DFT results

r²SCAN run on reconstructed variant of F-bearing amorphous HfO2, recoil ejection of O from the surface, O bonded to 2 Hf atoms of the slab and 2.49 Å lower than the highest atom, initial velocity along the outward normal, 1.19 nm² supercell, T = 0 K (remark: a learned potential made the glass; on a coarse k-mesh that may miss the band edges) finished: calculated pre-recoil slab bandgap = 4.32 eV